Simulation summary

PW6B95-D3(BJ)//ωB97X-D3(BJ) predicts that the gas-phase protolysis GeH4 + (CH3)2NNH2 → GeH3NHN(CH3)2 + H2 (remark: the same calculation in ωB97M-V missed its lab check on activation energies) has an enthalpy of activation at 298 K (singlet pathway, from separated reactants) of 201.3 kJ/mol.
HSE06 hybrid DFT gives a W substitutional on Hf adjacent to the H interstitial in baddeleyite-type hafnium dioxide (charge 0, spin 1/2, about C1 symmetry, nucleus: O with 1 H at 2.07 Å, 3 Hf at 2.09 to 2.26 Å and 1 W at 2.13 Å, 2.13 Å from the atom with the most spin) a p-projected spin magnetization within the atom's PAW sphere of 0.005 electrons.
r2SCAN on HSE06 geometries gives interstitial H next to interstitial H in cubic Y2O3 [Ia-3] (charge -1, spin 1/2, about C3 symmetry, nucleus: O with 4 Y at 2.26 to 2.35 Å and 1 H at 2.40 Å, 2.4 Å from the atom with the most spin, mean of 3 alike) (remark: this charge is never the stable one) an eQV_zz/h at the ¹⁷O nucleus of -1.22 MHz and a Voronoi spin population of the atom of 0.082 electrons.
LAK on r2SCAN geometries predicts that an O atom (bonded to 2 Ga and 1 Zn; 3.62 Å from the defect) at interstitial H (charge -1; as a hydroxyl; nearest metals Ga at 2.3 Å, Ga at 2.6 Å, Zn at 2.6 Å, Ga at 2.7 Å and In at 2.9 Å) in amorphous In-Ga-Zn oxide (In:Ga:Zn = 3:2:1) (remark: such values missed their lab check; a learned potential made the glass; it may ionize in a larger cell; metals trap two of the electrons, and in HSE06 such forms are almost never as stable as charge +1) has a ¹⁷O quadrupole coupling constant (C_Q) of 4.90 MHz.
HSE06 hybrid DFT gives a C substitutional on O in monoclinic zirconium oxide [No. 14] (O site in a shell of 3 Zr, mean radius 2.09 Å, charge states +4 and +3 with net moments of 0 μB and 1 μB respectively) (remark: it has rearranged away from the named sites; such energies were too low in their lab check) a photon energy of vertical emission on electron capture at charge +4, if radiative of 1.46 eV and a vertical absorption energy for exciting an electron from the defect at charge +3 to the conduction band of 3.96 eV.
rev-vdW-DF2 predicts that Al(CH3)2 adsorbed on the Al-terminated RuAl(100) surface pre-covered by 16.7 O nm⁻² (simulation cell of 1.07 nm² in the surface plane) (remark: this method missed its lab check on clean surfaces; the surface itself rearranges; the layer rearranges into a lower form than its reference; an adsorbed state may be short-lived; it binds differently on the clean surface) has a weakening of adsorption relative to the clean surface (positive if weaker) of -2.58 eV.
LC-ωPBE-D3(BJ)/SMD//B3LYP-D4 gives the aqueous cleavage of the Si-H bond of Si-H at a corner of a ten-atom cage cut from silicon and capped with H, as on a (111) face (a cluster model of silicon) by water (helped by NH3) (3 additional explicit H₂O, etchant at 1 mol L⁻¹, associative reaction path) (remark: this method missed its lab check) a ΔG_RC relative to isolated reactants (T = 25 °C) of 26.9 kJ/mol, a Gibbs energy of activation for TS1 measured from the separated reactants (Si-O formation and H transfer, 25 °C) of 84.9 kJ/mol, a ΔG(INT1, adduct) at 25 °C relative to separated reactants of 77.1 kJ/mol, a relative free energy of TS2 at 25 °C (Si-H cleavage, separated reactants taken as zero) of 115.2 kJ/mol, a Gibbs free energy change at 25 °C from the separated reactants to the second intermediate, with the bond broken and a new group bonded to the central atom of 97.2 kJ/mol and a free energy of the product complex with respect to the isolated reactants at 25 °C of -19.1 kJ/mol.
RPBE gives P diffusing along the (20-21)[1-210] STGB of hcp Ru (remark: the same calculation in r2SCAN missed its lab check) an activation enthalpy of diffusion in the [1-210] direction, including any defect formation enthalpy of 2.36 eV, an activation enthalpy of diffusion in the [10-1-4] direction, including any defect formation enthalpy of 3.90 eV, an activation energy in the easiest direction minus the bulk value of -0.99 eV and a difference between grain-boundary and bulk activation energies plus segregation energy (lowest-barrier direction) of -2.27 eV.